Simulation summary

Within LDA on r2SCAN+rVV10 geometries, a free-standing HfO2 slab (parent phase: tetragonal P42/nmc, orientation: (100), cation layers: 3) (clean slab, indexed to a 3.6 × 3.6 × 5.2 Å bulk cell) (remark: not checked against measurements; the film left that phase as it relaxed, and what it became depends on the search) is found to have a magnitude of the vacuum-level step across the film of 0.47 eV. Within PBEsol on r2SCAN+rVV10 geometries, a freestanding Hf0.5Zr0.5O2 membrane with (010) faces and 6 cation layers, derived from the antipolar orthorhombic Pbca polymorph (indices for lattice parameters 10.0, 5.2 and 5.1 Å, cation planes alternately Hf and Zr, ε_biaxial = +3%, pristine surfaces) (remark: not checked against measurements; it may have no barrier to the lower form; only metastable) is found to have a magnitude of the vacuum-level step across the film of 0.03 eV.